Compound; Space group; Case; Method; Result; experimental value
MgIrRuCoC; Pmmm; -; r2SCAN; "density of states N(E) averaged over approximately E_F ± 0.2 eV 0.543 states/eV per atom; shear modulus (VRH average) 139.0 GPa; Young's modulus (Voigt–Reuss–Hill average) 349.4 GPa; ν_H 0.257; polycrystalline longitudinal elastic wave velocity v_l 6.354 km s⁻¹; transverse wave speed c_T in a polycrystalline solid 3.635 km s⁻¹"; -
ZnCu₂O₃; Cmmm; -; PBEsol; density of states N(E) averaged over approximately E_F ± 0.2 eV 0.361 states/eV per atom; -
cobalt monosilicide; C2/m; -; r2SCAN; "density of states N(E) averaged over approximately E_F ± 0.2 eV 0.458 states/eV per atom; shear modulus (VRH average) 118.0 GPa; Young's modulus (Voigt–Reuss–Hill average) 299.0 GPa; ν_H 0.267; polycrystalline longitudinal elastic wave velocity v_l 7.696 km s⁻¹; transverse wave speed c_T in a polycrystalline solid 4.340 km s⁻¹"; -
Ta₆FeP₂; P6̄2m; -; HSE06; density of states N(E) averaged over approximately E_F ± 0.2 eV 0.560 states/eV per atom; -
Sc₂Cu₂Al₂InSn; Cmmm; +0.75% (100) biaxial strain; HSE06; "density of states N(E) averaged over approximately E_F ± 0.2 eV 0.361 states/eV per atom; strain energy E_s 1.203 meV atom⁻¹; mean in-plane stress (negative in compression) 1.346 GPa"; -
Co4Ni3Al; P2/m; -; PBEsol; "density of states N(E) averaged over approximately E_F ± 0.2 eV 1.114 states/eV per atom; degree of spin polarisation around E_F -58.06 %; maximum local spin moment 1.688 Bohr magnetons"; -
triuranium silicide; I4/mmm; starting from orthorhombic Fmmm; PBEsol+SOC; density of states N(E) averaged over approximately E_F ± 0.2 eV 2.150 states/eV per atom; -
Ir2PtNi; P4/mmm; -; HSE06; "density of states N(E) averaged over approximately E_F ± 0.2 eV 0.921 states/eV per atom; mean carrier speed at the Fermi energy 4.698 10⁵ m/s"; -
La₂NAs; P4/nmm; -; PBEsol; density of states N(E) averaged over approximately E_F ± 0.2 eV 0.158 states/eV per atom; -
iron monostannide; P6/mmm; same cell size and shape as FeGe; LDA; "density of states N(E) averaged over approximately E_F ± 0.2 eV 1.004 states/eV per atom; degree of spin polarisation around E_F -72.06 %; maximum local spin moment 1.095 Bohr magnetons"; unstrained FeSn (B35, P6/mmm): ordered moment 1.5 μB (for Fe, 77 K)
Rh5Cu2; Immm; +2.4% uniaxial strain along [001]; HSE12s; "density of states N(E) averaged over approximately E_F ± 0.2 eV 0.710 states/eV per atom; strain energy E_s 5.280 meV atom⁻¹; uniaxial stress σ (positive in tension) 5.227 GPa"; -
Hf3SSe3Te2; Cm; -0.75% uniaxial strain along [010]; MS1; density of states N(E) averaged over approximately E_F ± 0.2 eV 0.080 states/eV per atom; -
Cr₂Ta₂C₃; C2/m; -; BLYP; density of states N(E) averaged over approximately E_F ± 0.2 eV 0.501 states/eV per atom; -
CrPt₇; I4/mmm; +3% strain along the [001] axis, no transverse cell relaxation; N12; "density of states N(E) averaged over approximately E_F ± 0.2 eV 1.513 states/eV per atom; degree of spin polarisation around E_F 31.13 %; maximum local spin moment 2.531 Bohr magnetons"; -
hafnium monosulfide; P6₃/mmc; -; PBEsol; "density of states N(E) averaged over approximately E_F ± 0.2 eV 0.294 states/eV per atom; mean carrier speed at the Fermi energy 5.058 10⁵ m/s; shear modulus (VRH average) 103.6 GPa; Young's modulus (Voigt–Reuss–Hill average) 256.8 GPa; elastic modulus C11 247.5 GPa; elastic modulus C12 124.5 GPa"; -
La₂Cu₄P₃; I4̄m2; same cell size and shape as La₂Pd₄P₃; HSE06; density of states N(E) averaged over approximately E_F ± 0.2 eV 0.341 states/eV per atom; -
Fe₅Sn; P3̄m1; -4.5% (0001) biaxial strain; LDA; "density of states N(E) averaged over approximately E_F ± 0.2 eV 0.939 states/eV per atom; degree of spin polarisation around E_F -7.29 %; maximum local spin moment 2.282 Bohr magnetons"; -
NiAs-type AlP; P63/mmc; -0.75% biaxial strain in the (11-20) plane; PBEsol; "density of states N(E) averaged over approximately E_F ± 0.2 eV 0.169 states/eV per atom; mean carrier speed at the Fermi energy 5.930 10⁵ m/s; strain energy E_s 1.222 meV atom⁻¹; mean in-plane stress (negative in compression) -1.519 GPa"; -
Sc₄RhAg₃; P4/mmm; -; MS-B86bl; density of states N(E) averaged over approximately E_F ± 0.2 eV 0.776 states/eV per atom; -
Hf₃Au₅; P4/mmm; -; LDA; density of states N(E) averaged over approximately E_F ± 0.2 eV 0.543 states/eV per atom; -
YbAg₂P₂; P3̄m1; same cell size and shape as YbZn₂P₂; r2SCAN; "density of states N(E) averaged over approximately E_F ± 0.2 eV 0.843 states/eV per atom; shear modulus (VRH average) 40.41 GPa; Young's modulus (Voigt–Reuss–Hill average) 107.6 GPa; elastic modulus C11 161.1 GPa; elastic modulus C12 84.31 GPa; elastic modulus C13 81.54 GPa"; -
TiNi5As; P4/mmm; -; r2SCAN; density of states N(E) averaged over approximately E_F ± 0.2 eV 0.445 states/eV per atom; -
iridium trioxide; R3̄c; under biaxial strain of +2% in the (112̄0) plane, other dimensions fixed; r2SCAN; "density of states N(E) averaged over approximately E_F ± 0.2 eV 0.497 states/eV per atom; strain energy E_s 8.097 meV atom⁻¹; mean in-plane stress (negative in compression) 6.187 GPa"; -
Nb₂CrB₆; P6/mmm; -; MS-PBEl; "density of states N(E) averaged over approximately E_F ± 0.2 eV 0.307 states/eV per atom; degree of spin polarisation around E_F 14.07 %; maximum local spin moment 2.088 Bohr magnetons"; -